Simulation summary

When a C atom (bonded to H and 2 C; one of 5 alike) of intact adsorbed aniline on fluorinated wurtzite ZnO(10-10), with 11.9 F per nm² (coverage 0.75 per nm²) is calculated with r2SCAN ΔSCF on r2SCAN+rVV10 geometries (remark: not checked against measurements; the surface is metastable, as it has a lower form; a bond of the surface opens), the C 1s core-level shift (CLS) vs. C bonded to H and 2 C in gas-phase aniline, averaged over 5 such atoms is 0.88 eV, the initial-state part of the C 1s shift (relative to C bonded to H and 2 C in gaseous aniline, a mean over 5 such atoms) is 1.75 eV and the final-state (screening) part of the C 1s shift (relative to C bonded to H and 2 C in gaseous aniline, a mean over 5 such atoms) is -0.87 eV.

When the Sn-Cu pair (Sn_Si–Cuᵢ) in low quartz (silicon(IV) oxide) (charge +2, spin 1/2, about C1 symmetry, nucleus: Cu with 4 O at 1.87 to 2.22 Å, part of the defect and with the most spin) is calculated with HSE06 (remark: transition-metal guests' couplings missed their lab check; much of the isotropic part may be the PAW potential's error; the orbital term is left out, and may be large), the smallest-magnitude principal value of the ⁶³Cu hyperfine tensor is -40.3 MHz, the principal value of A(⁶³Cu) with the second-largest magnitude is -447 MHz, the principal value of A(⁶³Cu) with the largest magnitude is 597 MHz and the ⁶³Cu Fermi contact term due to core polarisation is -236 MHz.

When the reaction Si-CH3 + HBr → Si-Br + CH4 of one molecule with one Si-CH3 bond in porous organosilica glass (SiCOH) with Me/Si = 2/3 (simulation cell: Si₂₇C₁₈O₄₅H₅₄) (site selected for a low-lying product state, Si–C distance 1.84 Å, first shell of 3 O and 1 C for the attacked Si, 3 H and 1 Si for the leaving C, Si–C–neighbor angles 110°, 111°, 111°) is calculated with r2SCAN+rVV10 (remark: the glass is a bond-switching model), the ZPE correction to the energy of the unreacted molecule next to the bond (relative to the free gas and bare glass) is 0.04 eV, the ΔZPE‡ relative to the separated gas molecule and glass host is 0.09 eV and the ΔE_ZPE for the reaction of the free gas with the empty glass, with the by-product removed to the gas phase is 0.08 eV.

When O on As's site in zinc-blende AlAs [F-43m] (charge -1, Cs symmetry, local vibrational mode: the 5th highest of 8, mostly of atoms other than the defect's O, in a phonon gap) is calculated with r2SCAN, the fractional contribution to the kinetic energy of the mode from one aluminum atom located 1.98 Å from the defect oxygen is 0.63, the mode kinetic energy fraction on Al at 1.85 Å from the defect O atom (higher value of 2 such neighbors) is 0.08, the mode kinetic energy fraction on Al at 1.85 Å from the defect O atom (lower value of 2 such neighbors) is 0.08 and the kinetic energy fraction of the mode localized on an As atom near the defect is 0.05.

We ran PBEsol at r2SCAN's lattice on the Se-Si pair (Se_As–Si_As) in ZB gallium monoarsenide (charge 0, Cs symmetry, local vibrational mode: the 3rd highest of 3, mainly a stretch of Ga-Si) and found that its harmonic frequency calculated in the 64-atom host supercell with one k-point is 369 cm⁻¹.

We ran r2SCAN on W on Si's site at the perfect screw dislocation in Si [Fd-3m] (Burgers vector 1/2⟨110⟩, line along ⟨110⟩, core structure: glide set, reconstructed with a double period, one defect per 15.4 Å of line) (remark: this method missed its lab check) and found that its binding energy to the dislocation in charge state 0 (positive = attractive) is 0.97 eV and its binding energy to the dislocation in charge state -1 (positive = attractive) is 1.10 eV.

When an ordered alloy with Nb on 1 of 16 Ru sites in elemental ruthenium [P6₃/mmc] (charge-neutral Ru₁₅Nb cell with P6̄m2 symmetry, under [0001] uniaxial tensile stress, remaining stresses zero) is calculated with r2SCAN, the ε_trans along [21̄1̄0] at ε_axial = +1% is -0.2 %, the ε_trans along [21̄1̄0] at ε_axial = +2.5% is -0.5 %, the ε_trans along [21̄1̄0] at ε_axial = +5% is -1.0 %, the ε_trans along [21̄1̄0] at ε_axial = +7.5% is -1.4 %, the ε_trans along [21̄1̄0] at ε_axial = +8.8% is -1.6 % and the ε_trans along [21̄1̄0] at ε_axial = +10% is -1.8 %.

When SiH₂I₂ on the Si-terminated IrSi(011) surface (axes b < a < c) with a precoverage of 19.1 Ir per nm² (1.57 nm² surface supercell) is calculated with rev-vdW-DF2 (remark: it may split as it lands), the q_ads (Bader) is 0.42 e, the ΔΦ (after minus before adsorption) is -1.00 eV and the highest adsorbate normal-mode frequency (harmonic approximation) is 2184 cm⁻¹.

We ran r2SCAN on defect complex of an oxygen vacancy and an added fluorine atom near the a-HfO₂/a-Al₂O₃ heterointerface (z = 0.9 Å into amorphous Al₂O₃, with z = 0 at interface 1) (remark: one site in one model; a lower structure may be missing; not checked against measurements) and found that its energy released on binding a free F atom, with the Fermi level at the valence-band maximum of amorphous HfO₂ is 4.53 eV and its F binding energy with EF at midgap of a-HfO₂ (free-atom reference, positive = bound) is 6.76 eV.

When a Si•(Si₂Ge) dangling bond near the HfO₂/SiO₂/Si₀.₅Ge₀.₅(001) interface with the Si₀.₅Ge₀.₅ held to the Si in-plane lattice (0.5 Å into the Si0.5Ge0.5 from interface 1, the upper (001) face of Si0.5Ge0.5 against SiO2, total charge 0, reaction: Si-H → bare Si + H in a nearby bond) is calculated with RPBE + transition-state theory with a kT/h prefactor (remark: one path at one site in one model; the products have a lower arrangement; the same calculation in HSE06 missed its lab check), the log10(k_rev/s⁻¹) with zero-point energy correction at 125 °C is 7.6 and the log10(k_rev/s⁻¹) with zero-point energy correction at 400 °C is 10.0.

We ran DD-PBE0 on HSE06 geometries on the Ti-Zr pair (Ti_Al–Zr_Al) in w-aluminium nitride (charge -1, spin 1/2, about Cs symmetry, nucleus: N with 3 Al at 1.87 to 1.89 Å, 1 Ti at 2.09 Å and 1 Zr at 2.59 Å, 2.59 Å from the atom with the most spin) (remark: the ground state is unsure; the sign means little, as η is near 1) and found that its e²Qq/h (¹⁴N) is 0.80 MHz.

When InGaZnO₄:Ta (R3m) at a doping concentration of 4.9×10²⁰ cm⁻³ (4% of In replaced) (Ga/Zn layer-ordered crystal, periodic neutral dopants, pristine r2SCAN cell, no SOC) is calculated with TASK on r2SCAN geometries (remark: not checked against measurements), the free-electron-to-donor ratio n/ND is 2.